A two-dimensional crystal of tetragonal PbFAt (#129) (1L) was studied in rev-vdW-DF2, where its energy of formation equals -1.53 eV per atom. Cl incorporated on the Se sublattice (site 2 of 3) in monoclinic Sn2V2S5Se3 (#6) (1 of 6 replaced) was studied in r²SCAN+D3(BJ) (remark: doubtful: the cells may differ in a second way, such as a distortion that only some of them made, so their differences needn't come from the stated change), where its density of states within about 0.4 eV of the Fermi level equals 0.345 states/eV per atom and its spin polarisation near the Fermi level equals 73.13 %. A (100) film of Rh3Sn4 (about 12 Å thick, with Cu for the outermost Rh) was studied in HSE06 hybrid DFT, where its work function equals 4.28 eV. Within r2SCAN meta-GGA, tetragonal In3PtSc4 (#123) is found to have a density of states within about 0.2 eV of the Fermi level of 0.710 states/eV per atom. Within DFT (PBEsol), Sn incorporated on the Ga sublattice in chalcopyrite GaCuTe2 (biaxial ε∥ = +2% on (001), 12.5% Sn) is found to have a lattice constant a of 6.104 Å, a lattice constant c of 11.86 Å, a mean distance from the doped site to its 4 nearest neighbours of 2.894 Å and a change in volume per atom of 1.486 %. Within DFT (PBEsol), Ba2La2NiTe2O12 (R-3) is found to have a largest spin moment on one atom of 1.546 μB. A neutral I-on-Sc antisite (6-fold site) in rhombohedral NiSc7I12 (#148) (cell size N_atoms = 40) was studied in DFT (PBEsol), where its net spin moment of the cell equals 2 μB and its largest spin moment on one atom equals 0.103 μB. Within DFT (PBEsol), a neutral Sc-on-Y antisite in trigonal ScYSe2 (#164) (cell size N_atoms = 36) is found to have a density of states within about 0.4 eV of the Fermi level of 0.649 states/eV per atom. Within OFR2, Ru2SnPb3 (Fmm2) is found to have an energy of formation of 0.15 eV per atom. Within WC, orthorhombic Al3Zr2(100) (#43) (11.9 Å thick film) is found to have a density of states within about 0.2 eV of the Fermi level of 0.688 states/eV per atom. Ag substituting for Ru in RuZnSn4 (I4/mcm) (1 in 4) was studied in DFT (PBEsol), where its substitution energy equals 1.98 eV. MnRh2Pd6 (C2/m) was studied in r2SCAN meta-GGA (remark: not the ground state), where its mean distance from Rh to its 12 nearest neighbours equals 2.733 Å.